Computed values

Crystal & Symmetry & System & Method & Gadolinium isomer shift δ$_{IS}$ (rel. to source in SmPd$_{3}$ matrix) [mm/s] & Gd quadrupole coupling constant [mm/s] & EFG tensor eigenvalue V$_{zz}$ for Gd [×10²¹ V/m²] & η$_{Q}$(Gd) \\
\hline
GdPaRu$_{2}$ & P4/mmm & Gd-155 Moessbauer spectrometry & r2SCAN & 0.12 & -0.66 & -1.49 & 0.00 \\
Gd$_{2}$MgO$_{2}$Se$_{2}$ & P4$_{2}$/nmc & Gd-155 Moessbauer spectrometry & r2SCAN & 0.51 & 6.09 & 13.8 & 0.04 \\